First-principles data

When MgAl2SiN4 [Pmn21] (temperature: 300) is calculated with HSE06, the lattice thermal conductivity along the most conductive direction at room temperature from the Boltzmann transport equation with HSE06 is 105.66 W/(m K), the isotopically pure mean κL at room temperature (HSE06, BTE) is 107.01 W/(m K), the HSE06-BTE ratio of four-phonon to total scattering for heat-conducting modes at room temperature is 2.0 %, the thermal-conductivity-weighted median phonon mean free path at room temperature from HSE06 BTE calculations is 265.2 nm, the aa component of the lattice thermal conductivity tensor at room temperature (phonon Boltzmann equation, DFT-HSE06) is 101.72 W/(m K) and the HSE06 phonon thermal conductivity in the b direction at room temperature from Boltzmann transport theory is 100.33 W/(m K).
When AgAlTe2 [I-42d] (temperature: 300) is calculated with HSE06, the lattice thermal conductivity along the most conductive direction at room temperature from the Boltzmann transport equation with HSE06 is 2.00 W/(m K), the isotopically pure mean κL at room temperature (HSE06, BTE) is 1.97 W/(m K), the HSE06-BTE ratio of four-phonon to total scattering for heat-conducting modes at room temperature is 22.0 %, the thermal-conductivity-weighted median phonon mean free path at room temperature from HSE06 BTE calculations is 89.2 nm, the aa component of the lattice thermal conductivity tensor at room temperature (phonon Boltzmann equation, DFT-HSE06) is 2.00 W/(m K) and the HSE06 phonon thermal conductivity in the b direction at room temperature from Boltzmann transport theory is 2.00 W/(m K).
We ran HSE06 on YAlSe3 [Pm] (temperature: 300) and found that its lattice thermal conductivity along the most conductive direction at room temperature from the Boltzmann transport equation with HSE06 is 2.75 W/(m K), its isotopically pure mean κL at room temperature (HSE06, BTE) is 1.58 W/(m K), its HSE06-BTE ratio of four-phonon to total scattering for heat-conducting modes at room temperature is 17.0 %, its thermal-conductivity-weighted median phonon mean free path at room temperature from HSE06 BTE calculations is 11.3 nm, its aa component of the lattice thermal conductivity tensor at room temperature (phonon Boltzmann equation, DFT-HSE06) is 0.76 W/(m K) and its HSE06 phonon thermal conductivity in the b direction at room temperature from Boltzmann transport theory is 2.75 W/(m K).
When Sc2GeTe4 [R-3m] (temperature: 300) is calculated with HSE06+D3, the lattice thermal conductivity along the most conductive direction at room temperature from the Boltzmann transport equation with HSE06 is 4.05 W/(m K), the isotopically pure mean κL at room temperature (HSE06, BTE) is 3.33 W/(m K), the HSE06-BTE ratio of four-phonon to total scattering for heat-conducting modes at room temperature is 11.9 %, the thermal-conductivity-weighted median phonon mean free path at room temperature from HSE06 BTE calculations is 22.9 nm, the aa component of the lattice thermal conductivity tensor at room temperature (phonon Boltzmann equation, DFT-HSE06) is 4.05 W/(m K) and the HSE06 phonon thermal conductivity in the b direction at room temperature from Boltzmann transport theory is 4.05 W/(m K).
When Mg4ZnS5 [R3m] is calculated with HSE06, the lattice thermal conductivity along the most conductive direction at room temperature from the Boltzmann transport equation with HSE06 is 20.11 W/(m K).
We ran HSE06 on Ca2ZnAsN [P21/m] and found that its lattice thermal conductivity along the most conductive direction at room temperature from the Boltzmann transport equation with HSE06 is 4.81 W/(m K) and its fraction of bulk lattice thermal conductivity retained at a grain size of 50 nm at room temperature (HSE06) is 55.6 %.
When Mg2Ge2Sb3P [C2] (temperature: 300) is calculated with HSE06, the lattice thermal conductivity along the most conductive direction at room temperature from the Boltzmann transport equation with HSE06 is 8.52 W/(m K), the isotopically pure mean κL at room temperature (HSE06, BTE) is 8.26 W/(m K), the HSE06-BTE ratio of four-phonon to total scattering for heat-conducting modes at room temperature is 11.2 %, the thermal-conductivity-weighted median phonon mean free path at room temperature from HSE06 BTE calculations is 167.6 nm, the aa component of the lattice thermal conductivity tensor at room temperature (phonon Boltzmann equation, DFT-HSE06) is 8.41 W/(m K) and the HSE06 phonon thermal conductivity in the b direction at room temperature from Boltzmann transport theory is 8.44 W/(m K).
When CrVO4-type FeVO4 (temperature: 300) is calculated with HSE06 (remark: without scattering by spins), the lattice thermal conductivity along the most conductive direction at room temperature from the Boltzmann transport equation with HSE06 is 9.90 W/(m K), the isotopically pure mean κL at room temperature (HSE06, BTE) is 8.12 W/(m K), the aa component of the lattice thermal conductivity tensor at room temperature (phonon Boltzmann equation, DFT-HSE06) is 9.90 W/(m K), the HSE06 phonon thermal conductivity in the b direction at room temperature from Boltzmann transport theory is 7.55 W/(m K) and the BTE-predicted c-direction phonon thermal conductivity κph at room temperature in HSE06 is 6.88 W/(m K).